ZrNb5CN5 (P4mm) (-0.8% strain applied along the [001] axis) was studied in PBEsol, where its ⟨ε⊥⟩ equals 0.134 %.